MgCd2ZnSe4 [P3m1], (11-20) surface, 4.2 Å film by HSE06 -> ionization energy 6.65 eV
TiAl3N4 [I4/mmm], (100) surface plane, 6.2 Å thick layer by TM -> work function 2.16 eV
Hf2CoNi6 [C2/m], (001) surface plane, 5.9 Å thick layer by r2SCAN+rVV10 -> density of states within about 0.2 eV of the Fermi level 0.996 states/eV per atom, spin polarisation near the Fermi level -48.01 %, largest spin moment on one atom 1.513 μB
LaZrGe [P4/nmm], neutral Zr on the La site (Zr_La), 24 atoms per supercell, pure elements as reference by LDA (remark: doubtful: it includes the strain energy of another functional's geometry) -> formation energy 0.88 eV